Crystal  Space group  System  Functional  Remark  me* [m_e]
ordered Sn0.2Si0.8C  R3m  under biaxial strain of +0.5% in the (0001) plane  PBE  -  0.39
Ca3SeTe2  P-6m2  -  PBE  -  0.51
In6Se5S  -  ultrathin sheet, ε = +2% along the shortest lattice translation, zero transverse strain  PBEsol  -  0.18
TaYBr2Cl6  P1  ε = +1% along [001], all other strain components zero  PBE+D3(BJ)  doubtful  2.26
MgCdAlGa3O8  R3m  -  LDA  -  0.27
MoW2S3Se3  -  ultrathin sheet, ε_biax = +1% in plane  PBEsol  -  0.40
SnGeO3  C2/m  under biaxial strain of -1.5% in the (001) plane  rev-vdW-DF2  -  0.35
HfSn2SiO8  Pmmm  +2% biaxial strain in the (001) plane  rSCAN  -  0.29